Simulation summary

CuAlGeSe4 (space group I-4), for T = 600 K by r²SCAN → median phonon mean free path for heat conduction 56 nm, thermal-conductivity-weighted median phonon group velocity 2.3 km s⁻¹, median heat-carrier lifetime 22 ps
BeS (space group P63mc), for T = 300 K by r²SCAN → median phonon mean free path for heat conduction 180 nm, thermal-conductivity-weighted median phonon group velocity 4.6 km s⁻¹, median heat-carrier lifetime 40 ps
SrLu2O4 (space group Pnma), for T = 300 K by r²SCAN → median phonon mean free path for heat conduction 32 nm, thermal-conductivity-weighted median phonon group velocity 2.6 km s⁻¹, median heat-carrier lifetime 11 ps
LiBC (space group P63/mmc), for T = 600 K by r²SCAN → median phonon mean free path for heat conduction 14 nm, thermal-conductivity-weighted median phonon group velocity 9.3 km s⁻¹, median heat-carrier lifetime 1.6 ps
CsCr5Se8 (space group C2/m), for T = 600 K by r²SCAN → median phonon mean free path for heat conduction 10 nm, thermal-conductivity-weighted median phonon group velocity 2.0 km s⁻¹, median heat-carrier lifetime 5.0 ps
SrTi(PO4)2 (space group C2/c), at 300 K by r²SCAN → median phonon mean free path for heat conduction 13 nm, thermal-conductivity-weighted median phonon group velocity 2.9 km s⁻¹, median heat-carrier lifetime 4.1 ps
CuZnF6 (space group R-3), for T = 300 K by r²SCAN → median phonon mean free path for heat conduction 19 nm, thermal-conductivity-weighted median phonon group velocity 3.0 km s⁻¹, median heat-carrier lifetime 6.1 ps
NaSrP (space group P-62m), for T = 600 K by r2SCAN+rVV10 → median phonon mean free path for heat conduction 15 nm, thermal-conductivity-weighted median phonon group velocity 2.8 km s⁻¹, median heat-carrier lifetime 4.5 ps
LaSnF7 (space group P21/c), for T = 300 K by r²SCAN → median phonon mean free path for heat conduction 18 nm, thermal-conductivity-weighted median phonon group velocity 2.6 km s⁻¹, median heat-carrier lifetime 7.5 ps
BaRuCl6 (space group C2/c), for T = 300 K by r2SCAN+rVV10 → median phonon mean free path for heat conduction 22 nm, thermal-conductivity-weighted median phonon group velocity 1.8 km s⁻¹, median heat-carrier lifetime 12 ps
SrPtIrO6 (space group P312), for T = 300 K by r²SCAN → median phonon mean free path for heat conduction 31 nm, thermal-conductivity-weighted median phonon group velocity 2.3 km s⁻¹, median heat-carrier lifetime 14 ps
YScIrO6 (space group P-31c), for T = 300 K by r²SCAN → median phonon mean free path for heat conduction 50 nm, thermal-conductivity-weighted median phonon group velocity 2.8 km s⁻¹, median heat-carrier lifetime 15 ps
NaSi3BO8 (space group P-1), for T = 300 K by r²SCAN → median phonon mean free path for heat conduction 33 nm, thermal-conductivity-weighted median phonon group velocity 3.7 km s⁻¹, median heat-carrier lifetime 6.9 ps
LiSrC3O3N3 (space group C2/c), for T = 300 K by r²SCAN → median phonon mean free path for heat conduction 15 nm, thermal-conductivity-weighted median phonon group velocity 2.8 km s⁻¹, median heat-carrier lifetime 4.4 ps
YAg2InO4 (space group P-3m1), for T = 600 K by r²SCAN → median phonon mean free path for heat conduction 15 nm, thermal-conductivity-weighted median phonon group velocity 2.9 km s⁻¹, median heat-carrier lifetime 5.1 ps
BiFe(BO3)2 (space group R-3), for T = 300 K by r2SCAN+U → median phonon mean free path for heat conduction 23 nm, thermal-conductivity-weighted median phonon group velocity 2.8 km s⁻¹, median heat-carrier lifetime 7.9 ps